Simulation summary

B4NP3 in R3m
functional: BLYP
remark: doubtful
electron band mass: 0.36 mₑ

K₃NbO₈ in No. 121
functional: vdW-DF-cx
electron band mass: 2.33 mₑ

Sc₂AlN₃ in No. 71, +1.5% (001) biaxial strain
functional: GGA-PBEsol
remark: doubtful
electron band mass: 0.30 mₑ

ZnSn₂GeO₄ in No. 8, external pressure of 2 GPa
functional: rev-vdW-DF2
electron band mass: 1.13 mₑ

NaLiH₂ in No. 123, (001) biaxial strain, ε∥ = +2%, ε⊥ = 0
functional: r²SCAN
electron band mass: 0.48 mₑ

LiH2N in P42/ncm
functional: GGA-PBE
electron band mass: 0.53 mₑ

SiGe₅ in No. 4
functional: LDA
electron band mass: 0.12 mₑ

WMo₃S₄Se₄ in No. 6
functional: GGA-PBE
electron band mass: 0.67 mₑ

thortveitite-type indium germanate in No. 12, under uniaxial strain of +2.4% in the [001] direction
functional: r²SCAN
electron band mass: 0.26 mₑ

CaPbAl4S8 in P422
functional: GGA-PBE
remark: doubtful
electron band mass: 2.60 mₑ

LaYBr₃Cl₃ in No. 174, (0001) biaxial strain, ε∥ = +2.25%, ε⊥ = 0
functional: GGA-PBE
remark: doubtful
electron band mass: 5.08 mₑ

manganese(II) tungstate in No. 13, +4.5% (100) biaxial strain
functional: GGA-PBEsol
electron band mass: 1.71 mₑ